* bare Ru(0001) slab, bis(ethylcyclopentadienyl)ruthenium adsorbed on a full inhibitor layer of butanal (bound by butanal → C4H7O* + ½ H2; 3.8 per nm²), less one molecule per cell,, 1.57 nm² supercell, gas pressure 10 Pa: transition-state theory on rev-vdW-DF2//r²SCAN+rVV10 (remark: not checked against measurements; the inhibitors move aside, over an unknown barrier; with estimated vibrations) log10 of the equilibrium fractional coverage of the molecular (non-dissociated) precursor state at 250 °C, ignoring its reactions -7.3
* amorphous Si3N4 with 4.3 NH2 and 4.3 NH per nm², RuO4 adsorbed on a full inhibitor layer of 2,2,6,6-tetramethyl-3,5-heptanedione (enol) (bound by Hthd + NH2* → C11H19O2* + NH3; 1.7 per nm²), 1.16 nm² cell, gas at 10 Pa: transition-state theory on rev-vdW-DF2//r²SCAN+rVV10 (remark: not checked against measurements; its electronic state is in doubt; one patch of a glass that a learned potential made; the slab has a lower form; with estimated vibrations) log10 of the equilibrium fractional coverage of the molecular (non-dissociated) precursor state at 250 °C, ignoring its reactions -7.4
* amorphous HfO2 with 6.7 OH/nm², dimethylbis(methylcyclopentadienyl)hafnium adsorbed on a full inhibitor layer of butanethiol (bound by BuSH + OH* → C4H9S* + H2O; 3.3 per nm²), 1.19 nm² supercell, gas pressure 10 Pa: transition-state theory on rev-vdW-DF2//r²SCAN+rVV10 (remark: not checked against measurements; one patch of a glass that a learned potential made; with estimated vibrations) log10 of the equilibrium fractional coverage of the molecular (non-dissociated) precursor state at 250 °C, ignoring its reactions -8.4
* amorphous Al2O3 with 7.2 F per nm², (dimethylamino)trimethylsilane adsorbed, 1.11 nm² cell, gas at 10 Pa: transition-state theory on r²SCAN+rVV10 (remark: not checked against measurements; one patch of a glass that a learned potential made; the slab has a lower form) log10 of the equilibrium fractional coverage of the molecular (non-dissociated) precursor state at 250 °C, ignoring its reactions 0.0
* AlN(0001), with NH2 on three in four of the top Al atoms and NH3 on the rest, bis(cyclopentadienyl)dimethylhafnium adsorbed, 1.00 nm² cell, gas at 10 Pa: transition-state theory on HSE06-D3(BJ)//r²SCAN+rVV10 (remark: not checked against measurements; the polar slab has an unscreened field) log10 of the equilibrium fractional coverage of the molecular (non-dissociated) precursor state at 250 °C, ignoring its reactions -7.0
* hydroxylated (-111) surface of monoclinic ZrO2, with 4.5 bridging OH groups per nm², (cyclopentadienyl)trimethoxohafnium adsorbed, 1.33 nm² supercell, gas pressure 10 Pa: transition-state theory on optB88-vdW//r²SCAN+rVV10 (remark: not checked against measurements; includes a rearrangement of the surface) log10 of the equilibrium fractional coverage of the molecular (non-dissociated) precursor state at 250 °C, ignoring its reactions 0.0
* amorphous SiO2 with 4.1 OH/nm², methoxytrimethylsilane adsorbed, 1.45 nm² supercell, gas pressure 10 Pa: transition-state theory on ωB97M-V//r²SCAN+rVV10 (remark: not checked against measurements; one patch of a glass that a learned potential made; the slab has a lower form) log10 of the equilibrium fractional coverage of the molecular (non-dissociated) precursor state at 250 °C, ignoring its reactions -4.4
* bare Mo(110) slab, bis(ethylbenzene)molybdenum adsorbed on a full inhibitor layer of (dimethylamino)trimethylsilane (bound by SiMe3(NMe2) → SiC5H14N* + ½ H2; 2.0 per nm²), less one molecule per cell,, 1.54 nm² supercell, gas pressure 10 Pa: transition-state theory on optB88-vdW//r²SCAN+rVV10 (remark: not checked against measurements; a structure isn't fully relaxed; with estimated vibrations) log10 of the equilibrium fractional coverage of the molecular (non-dissociated) precursor state at 250 °C, ignoring its reactions 0.0
* amorphous Ta2O5 with 4.7 OH/nm², HfCl4 adsorbed on a full inhibitor layer of acetic acid (bound by AcOH + OH* → C2H3O2* + H2O; 3.9 per nm²), 1.27 nm² supercell, gas pressure 10 Pa: transition-state theory on ωB97M-V//r²SCAN+rVV10 (remark: not checked against measurements; one patch of a glass that a learned potential made; the slab has a lower form; with estimated vibrations) log10 of the equilibrium fractional coverage of the molecular (non-dissociated) precursor state at 250 °C, ignoring its reactions 0.0
* bare W(110), Mo(CO)6 adsorbed on a full inhibitor layer of pyrrole (bound by pyrrole → C4H4N* + ½ H2; 4.7 per nm²), 1.48 nm² cell, gas at 10 Pa: transition-state theory on rev-vdW-DF2//r²SCAN+rVV10 (remark: not checked against measurements; with estimated vibrations) log10 of the equilibrium fractional coverage of the molecular (non-dissociated) precursor state at 250 °C, ignoring its reactions -8.0
* bare TiN(100), 1-octanethiol adsorbed, 1.78 nm² cell, gas at 10 Pa: transition-state theory on r²SCAN+rVV10 (remark: not checked against measurements) log10 of the equilibrium fractional coverage of the molecular (non-dissociated) precursor state at 250 °C, ignoring its reactions -1.3
* bare Co(0001), MoCl5 adsorbed on a full inhibitor layer of acetic acid (bound by AcOH → C2H3O2* + ½ H2; 6.8 per nm²), 1.47 nm² cell, gas at 10 Pa: transition-state theory on rev-vdW-DF2//r²SCAN+rVV10 (remark: not checked against measurements; each molecule is taken to wait as the bound ion; the adsorbed precursor is ionized, so this holds only at about one per cell; with estimated vibrations) log10 of the equilibrium fractional coverage of the molecular (non-dissociated) precursor state at 400 °C, ignoring its reactions -3.9
* bare Cu(111) slab, tricarbonyl(2,3-dimethylbutadiene)ruthenium adsorbed on a full inhibitor layer of aniline (bound by aniline → C6H6N* + ½ H2; 5.4 per nm²), 1.48 nm² supercell, gas pressure 10 Pa: transition-state theory on r²SCAN+rVV10 (remark: not checked against measurements; with estimated vibrations) log10 of the equilibrium fractional coverage of the molecular (non-dissociated) precursor state at 250 °C, ignoring its reactions -10.8
* Cu2O(100) with 5.6 bridging OH/nm² (model of native copper oxide), tricarbonyl(trimethylenemethane)ruthenium adsorbed on a full inhibitor layer of butanethiol (bound by BuSH + OH* → C4H9S* + H2O; 5.6 per nm²), less one molecule per cell,, 1.43 nm² supercell, gas pressure 10 Pa: transition-state theory on r²SCAN+rVV10 (remark: not checked against measurements; with estimated vibrations) log10 of the equilibrium fractional coverage of the molecular (non-dissociated) precursor state at 250 °C, ignoring its reactions -9.2